## orthorhombic NiCoSi (space group No. 62)
DFT (PBE) results
remark: doubtful: it includes the strain energy of another functional's geometry
formation energy: -0.46 eV/atom